Computed values

rev-vdW-DF2 predicts that a (010)-oriented surface of triclinic ruthenium tetraphosphide (13.2 Å film) has an electron affinity of 5.23 eV.
DFT (PBEsol) predicts that a (110)-oriented surface of Ta2GaAl (space group #47) (7.0 Å film) has a surface energy of 1.87 J/m².
DFT (PBE) gives NaV2O4 (space group #10) a lattice constant a of 4.976 Å, a lattice constant b of 2.949 Å and a lattice constant c of 5.927 Å.
GFN1-xTB (tight binding) gives HfGeSi4N8 (space group #6) a calculated band gap of 2.12 eV.
MACE-MPA-0 (machine-learned potential) gives a neutral missing C atom (v_C) in Ge3Si2C (space group #156) (24-atom cell, from the pure elements) a defect formation energy of -1.52 eV.
DFT (PBE) predicts that a (100)-oriented surface of SnGeO4 (space group #113) (9.3 Å film) has an ionization potential of 7.96 eV.
RPBE predicts that the (100) surface of Ag2Se (space group Cmcm) (4.5 Å film) has an electron affinity of 3.13 eV.
MACE-MPA-0 (machine-learned potential) predicts that a (100)-oriented surface of CrB-type nickel monoboride (7.2 Å film) has a surface energy of 2.78 J/m².
DFT (PBEsol) predicts that TiNb5C3N3 (space group #8) (remark: doubtful: it includes the strain energy of another functional's geometry) has an energy of formation of -1.16 eV per atom.
RPBE predicts that a neutral Si-on-Ge antisite (Si_Ge) in SiGe (space group #51) (under -1.2% of biaxial strain in the (100) plane ({110} on the underlying cubic axes), 32-atom cell, Si-rich) (remark: doubtful: it includes the strain energy of another functional's geometry) has a defect formation energy of -0.03 eV.
SCAN gives a neutral S vacancy (site 1 of 2) in Pb5S3Se2 (space group C2/m) (30-atom cell) a calculated gap between filled and empty levels of 0.417 eV.
DFT (r2SCAN) predicts that Hf incorporated on the Ca sublattice (Hf_Ca) in CsCl-type CaTl (space group #221) (12.5% Hf) (remark: doubtful) has a density of states within about 0.4 eV of the Fermi level of 0.493 states/eV per atom.
DFT (PBEsol) gives the (001) surface of CoNi (space group Pmmn) (12.8 Å film) a surface energy of 3.50 J/m².
DFT (LDA) predicts that a 2D sheet of TiSnS2Se2 (space group #12) (1 layer) has a work function of 5.99 eV.
DFT (PBE) predicts that a 2D sheet of Sn2SO (remark: doubtful) has an ionization potential of 5.09 eV.
vdW-DF2 gives the (11-20) surface of InGaN2 (space group P3m1) (6.7 Å film) an ionization potential of 5.75 eV.